First-principles data

formula; system; functional; remark; result
InGaZnO4 with an amorphous structure; "Zn atom (bonded to 4 O; 3.52 Å from the defect) at an O vacancy (charge +2; the missing O was bonded to 2 In and 2 Zn; nearest metals Zn at 2.2 Å, In at 2.4 Å, In at 2.4 Å, Ga at 3.0 Å and Zn at 3.5 Å)"; DFT (r2SCAN); "such values missed their lab check; a learned potential made the glass; includes a lasting rearrangement of the glass"; "⁶⁷Zn quadrupolar coupling constant C_Q 14.9 MHz; quadrupolar asymmetry parameter η_Q 0.15"
amorphous indium gallium zinc oxide with an atomic ratio of In:Ga:Zn = 10:1:1; Zn atom (bonded to 5 O at 2.02 to 2.25 Å), melt-quench model no. 3, without defects; r2SCAN with semicore states; "such values missed their lab check; a learned potential made the glass"; ⁶⁷Zn quadrupolar coupling constant C_Q 13.3 MHz
amorphous indium gallium zinc oxide with an atomic ratio of In:Ga:Zn = 1:3:2; "Zn atom (bonded to 4 O; 2.85 Å from the defect) at interstitial H (charge -1; as H on metal; nearest metals Zn at 1.6 Å, Ga at 1.8 Å, Zn at 2.8 Å, Zn at 2.9 Å and Ga at 2.9 Å)"; DFT (r2SCAN); "such values missed their lab check; a learned potential made the glass; usually not the lowest form at this charge"; "⁶⁷Zn quadrupolar coupling constant C_Q 25.8 MHz; quadrupolar asymmetry parameter η_Q 0.44"
amorphous indium gallium zinc oxide with an atomic ratio of In:Ga:Zn = 4:1:1; "Zn atom (bonded to 4 O; 2.60 Å from the defect) at interstitial H (charge -1; as a hydroxyl; nearest metals In at 2.4 Å, Zn at 2.6 Å, In at 2.8 Å, In at 2.8 Å and In at 3.1 Å)"; DFT (r2SCAN); "such values missed their lab check; a learned potential made the glass; metals trap two of the electrons, and in HSE06 such forms are almost never as stable as charge +1; includes a lasting rearrangement of the glass"; "⁶⁷Zn quadrupolar coupling constant C_Q 28.7 MHz; quadrupolar asymmetry parameter η_Q 0.78"
amorphous indium gallium zinc oxide with an atomic ratio of In:Ga:Zn = 1:1:2; "Zn atom (bonded to 4 O; 3.26 Å from the defect) at interstitial H (charge -1; as a hydroxyl; nearest metals Zn at 2.4 Å, Zn at 2.5 Å, In at 2.7 Å, Zn at 2.8 Å and Zn at 3.3 Å)"; LAK on r2SCAN geometries; "such values missed their lab check; a learned potential made the glass; metals trap two of the electrons, and in HSE06 such forms are almost never as stable as charge +1; includes a lasting rearrangement of the glass"; ⁶⁷Zn quadrupolar coupling constant C_Q 20.6 MHz
amorphous indium gallium zinc oxide with an atomic ratio of In:Ga:Zn = 1:1:4; "Zn atom (bonded to 4 O and 1 H; to 5 O without the defect; 1.95 Å from the defect) at an O vacancy holding one H (charge +1; as H on metal; the missing O was bonded to 1 In, 1 Ga and 1 Zn; nearest metals In at 1.8 Å, Zn at 2.5 Å, Ga at 2.6 Å, In at 3.2 Å and Zn at 3.4 Å)"; DFT (r2SCAN); "such values missed their lab check; a learned potential made the glass"; "⁶⁷Zn quadrupolar coupling constant C_Q -14.8 MHz; quadrupolar asymmetry parameter η_Q 0.89"
amorphous indium gallium zinc oxide with an atomic ratio of In:Ga:Zn = 5:1:6; Zn atom (bonded to 5 O at 1.95 to 2.30 Å), melt-quench model no. 2, without defects; HSE06 on r2SCAN geometries; "such values missed their lab check; a learned potential made the glass"; ⁶⁷Zn quadrupolar coupling constant C_Q -15.1 MHz
amorphous indium gallium zinc oxide with an atomic ratio of In:Ga:Zn = 3:1:1; "Zn atom (bonded to 4 O; 4.00 Å from the defect) at interstitial H (charge -1; as H on metal; nearest metals Zn at 1.7 Å, In at 1.9 Å, Zn at 2.3 Å, In at 2.7 Å and In at 3.3 Å)"; DFT (r2SCAN); "such values missed their lab check; a learned potential made the glass; usually not the lowest form at this charge; includes a lasting rearrangement of the glass"; "⁶⁷Zn quadrupolar coupling constant C_Q 13.3 MHz; quadrupolar asymmetry parameter η_Q 0.40"